Simulation summary

Compound	Space group	Case	Functional	Mean Ni 2p3/2 binding energy with a core hole [eV]	Range of the Ni 2p3/2 binding energies over the sites [eV]
LaNiPbH2	No. 194	-	r2SCAN, with a core hole	852.57	0.00
Pt2NiGe	No. 69	element: Ni	r2SCAN, with a core hole	851.99	0.00
LaNiGe	No. 187	element: Ni	r2SCAN, with a core hole	852.07	0.00
LaNi	No. 63	element: Ni	r2SCAN, with a core hole	852.32	0.00
WNiOs2	No. 63	element: Ni	r2SCAN, with a core hole	853.06	0.00
La2NiAuSn2	No. 156	element: Ni	r2SCAN, with a core hole	851.61	0.00
TbNiSi3	No. 65	element: Ni	r2SCAN, with a core hole	853.41	0.00
LaNi2N2	No. 119	element: Ni	r2SCAN, with a core hole	852.43	0.00
La2NiCuSn2	No. 187	element: Ni	r2SCAN, with a core hole	851.71	0.00
CaNiBN	No. 129	element: Ni	r2SCAN, with a core hole	853.01	0.00